Computed values

| formula | case | functional | bond-averaged d(Sb–host) for Sb in the surface atomic layer [Å] | mean length of the Sb atom's bonds to the host (in the second atomic layer (a fourfold site next to two anions)) [Å] | mean length of the Sb atom's bonds to the host (in the second atomic layer (a threefold site next to one anion)) [Å] | mean Sb-host bond length, fourth atomic layer [Å] | average Sb–host bond length for Sb in the sixth atomic layer [Å] | mean length of the Sb atom's bonds to the host (in the eighth atomic layer) [Å] |
|---|---|---|---|---|---|---|---|---|
| clean GaAs(001)-c(4×4)β, strained by −3.0% in its plane | neutral Sb atom on As's site, 1.20 nm² cell | r2SCAN+rVV10 | 2.69 | 2.63 | 2.64 | 2.60 | 2.56 | 2.56 |